{"formula": "missing oxygen atom in amorphous In-Si oxide with an In-to-Si atomic ratio of 5:1", "case": "19 sampled sites that can trap electrons, Fermi level at the conduction band minimum", "xc": "HSE06 (relaxed in HSE06)", "remark": "a learned potential made the glass; not checked against measurements", "fraction of sites for which q = +2 is the stable charge state [%]": 84, "fraction of sites for which q = 0 is the stable charge state [%]": 16}
{"formula": "missing oxygen atom in amorphous In-Sn oxide with an In-to-Sn atomic ratio of 9:1", "case": "20 sampled sites that can trap electrons, Fermi level at the conduction band minimum", "xc": "HISS", "remark": "a learned potential made the glass; not checked against measurements", "fraction of sites for which q = +2 is the stable charge state [%]": 95, "fraction of sites for which q = 0 is the stable charge state [%]": 5}